Within r²SCAN+rVV10, Ga on the Ge site (Ga_{Ge}) in Nb4GeC2Sb [P-6m2] (1 in 4) is found to have a density of states within about 0.4 eV of the Fermi level of 0.441 states/eV per atom. Within DFT-PBEsol, intermetallic Pt5Ga3 [Pbam] is found to have a bulk modulus of 214 GPa. A neutral Fr vacancy (12-fold site) in Fr3IrF6 [Fm-3m] (40-atom cell) was studied in DFT-r2SCAN, where its mean outward shift of the defect site's first shell of neighbours equals 0.285 Å and its largest shift of a host atom equals 0.312 Å. Zr8CO3 [C2/m] was studied in DFT (LDA), where its density of states within about 0.4 eV of the Fermi level equals 0.701 states/eV per atom. The (001) surface plane of magnesium ruthenium oxide (MgRuO4) [P2/c] (7.6 Å film) was studied in PBEsol+DMFT, where its largest lasting moment of a d shell in the paramagnet equals 1.173 μB and its largest instantaneous moment of a d shell equals 1.957 μB. Within DFT-HSE06, As on the Si site (As_{Si}) (site 1 of 3) in ordered TiSi0.75Ge0.25 [P2/m] (8.33% As) is found to have a density of states within about 0.4 eV of the Fermi level of 0.373 states/eV per atom. Within DFT-HSE06, I on the Se site (I_{Se}) in SrLaAgSSe2 [Cmcm] (1 in 12) is found to have a calculated widest gap near the Fermi level of 2.212 eV and a calculated gap between filled and empty levels of 0.000 eV. cesium aluminum telluride (CsAlTe2) [C2/c] was studied in DFT-PBEsol, where its volume equals 39.6 Å³ per atom. Rb2OsO4 [I-42m] was studied in DFT (LDA), where its volume equals 22.4 Å³ per atom. Within DFT-PBEsol, the (11-20) surface of LiBaAlF6 [P312] (7.7 Å film) is found to have an ionization potential of 7.77 eV. The (100) surface plane of strontium palladium silicide (SrPdSi3) [I4mm] (10.7 Å film) was studied in r²SCAN+SOC (remark: doubtful: it includes the strain energy of another functional's geometry), where its surface energy equals 0.87 J/m². A neutral Co monovacancy (V_{Co}) (site 3 of 3) in ordered Ta0.5Nb0.5Co2 [P-6m2] (36-atom cell) was studied in DFT-PBEsol, where its density of states within about 0.4 eV of the Fermi level equals 1.406 states/eV per atom, its spin polarisation near the Fermi level equals -6.13 %, its net spin moment of the cell equals 4.086 μB and its largest spin moment on one atom equals 0.680 μB. Within rev-vdW-DF2, a neutral Ti monovacancy (V_{Ti}) (site 3 of 3) in niobium titanium oxide (NbTi3O8) [Pmm2] (24-atom cell, from the pure elements) (remark: doubtful: it includes the strain energy of another functional's geometry) is found to have a defect formation energy of 10.10 eV. Within r²SCAN+D3(BJ), a neutral interstitial O atom (O_{i}) in intermetallic Pt3Ag [C2/m] (36-atom cell) is found to have a density of states within about 0.4 eV of the Fermi level of 0.940 states/eV per atom. Within DFT (LDA), Zn on the Al site (Zn_{Al}) (site 2 of 3) in ordered In0.4Al0.6P0.6As0.4 [Imm2] (1 in 15) (remark: doubtful: it includes the strain energy of another functional's geometry) is found to have a substitution energy of 1.36 eV. Sn on the Bi site (Sn_{Bi}) in scandium bismuth arsenide (Sc4BiAs2) [P2_1/m] (1 in 4) was studied in HSE03, where its density of states within about 0.4 eV of the Fermi level equals 0.482 states/eV per atom. The (001) surface plane of francium cadmium iodide (FrCdI3) [C2/m] (6.1 Å film) was studied in DFT-HSE06, where its mean distance to the nearest neighbour equals 3.012 Å, its distance between the film's outermost nuclei equals 3.311 Å and its shortest distance between two atoms equals 2.747 Å. The (010) surface of NbWMo4 [Cmm2] (6.7 Å film) was studied in HSE12s+SOC, where its calculated band gap equals 0.00 eV. intermetallic Mn3VCr3Ru [Pmmm] was studied in DFT-PBEsol (remark: doubtful), where its bulk modulus equals 191 GPa. Within PET-OMat-S (machine-learned potential), palladium platinum telluride (Pd5Pt3Te12) [Pm] is found to have a volume of 24.8 Å³ per atom. The (11-20) surface plane of silver manganese selenide (AgMnSe2) [R3m] (7.3 Å film) was studied in DFT (LDA) (remark: not the ground state), where its work function equals 5.10 eV. A neutral Pt vacancy in YScRhPt [P4mm] (32-atom cell, from the pure elements) was studied in DFT-r2SCAN, where its defect formation energy equals 2.19 eV. Within DFT-PBEsol, Ti6O2N [P4_2/mnm] is found to have a density of states within about 0.4 eV of the Fermi level of 0.593 states/eV per atom and a highest zone-centre vibration of the computed cell of 643.3 cm⁻¹. KVS2O8 [R-3] was studied in DFT-HSE06, where its calculated gap between filled and empty levels equals 3.350 eV and its largest spin moment on one atom equals 1.684 μB.